We ran DFT (r2SCAN) on Ti5TaFe6 (Cmmm) and found that its K$_{0}$ is 139 GPa.

When K$_{2}$ZnSb(SH)S$_{3}$ (P$\bar{1}$) is calculated with r2SCAN shifted to the HSE06 gap, the n(0) is 2.10, the ion-clamped dielectric constant is 4.41, the 589 nm refractive index is 2.20, the birefringence Δn at long wavelengths is 0.141, the refractive-index anisotropy at 589 nm is 0.177 and the Abbe number V$_{d}$ is 15.